DFT results

- lutetium zirconium germanide LuZrGe₄ in Amm2, (100) slab: r2SCAN E_surf 1.24 J/m²
- strontium nitride Sr₃N₂ in Ia3̄: HSE06 theoretical minimum direct band gap 1.22 eV
- Ga₂SiSe in I4̄2d: r²SCANh static relative permittivity 13.5
- Cs3(CO3)F in R-3c: r2SCAN V/N 22.6 Å³/atom
- C16 Zr₂Ni in I4/mcm, (310) slab, spin-restricted: r2SCAN E_vac − E_F 3.60 eV
- Sr-Rh-Al compound SrRh₂Al₁₀ in Cmcm: r2SCAN current spin polarisation (positive for majority spin) 0.00 %, min. plasma freq. over all directions 2.61 eV, intraband plasma frequency maximised over crystal directions 2.85 eV, ρ_0λ 38.4 10⁻¹⁶ Ω m², ρλ along the best axis 37.3 10⁻¹⁶ Ω m², ρ_0λ along the worst transport axis 39.9 10⁻¹⁶ Ω m²
- Sr-Zn compound SrZn₅ in P6/mmm: r2SCAN theoretical density 6.30 g/cm³, decomposition energy (negative if stable) 27 meV per atom, cohesive energy 1.75 eV per atom, DOS at E_F 0.33 per eV per atom
- Sc-Pd-Sn compound ScPd₃Sn in Cmcm: r2SCAN theoretical density 9.49 g/cm³, decomposition energy (negative if stable) 4 meV per atom, cohesive energy 4.72 eV per atom, DOS at E_F 0.42 per eV per atom